Calculated properties

## electron-impact cracking of WCl₅(SH) gas to WCl₅⁺ + SH + 2e⁻
PBE0-D3(BJ)//ωB97X-D3(BJ) results
remark: not checked against measurements
thermochemical threshold E_th(0 K): 9.99 eV

## the gas-phase reaction PtI2 → PtI + I
a collision-limit estimate on ωB97M-V//PBE0-D3(BJ) with Lindemann falloff results
remark: not checked against measurements; spin-orbit coupling is treated only roughly; the program warned about an electronic state
upper bound on the rate constant as log10(k/s⁻¹), 300 °C, 100 Pa N₂: -8.0

## the aqueous cleavage of the Si-C bond of Si(CH2SiH3)F2-CH2SiH3 (a cluster model of SiC or SiCO) by HF2⁻, 3 further explicit waters, etchant at 1 mol/L, associative path
r2SCAN-D4/SMD//B3LYP-D4 results
remark: this method missed its lab check
ΔG‡(25 °C, largest rise from reactants or any earlier minimum): 126.2 kJ mol⁻¹
base-10 logarithm of the per-bond Eyring rate in s⁻¹ at 25 °C and an etchant concentration of 1 mol L⁻¹: -9.3

## atomic Br adsorbed on Ir(111), with a quarter layer of O in fcc hollows (2×2), coverage 0.98 per nm²
r2SCAN+rVV10 results
surface preparation energy (distortion to the adsorption geometry): 0.06 eV
adsorbate-surface interaction energy E_int at the adsorbed geometry: -2.86 eV
nonlocal vdW term of the adsorption energy: -0.25 eV
ΔZPE of adsorption: 0.02 eV
highest normal-mode wavenumber of the adsorbate in the harmonic approximation: 229 cm-1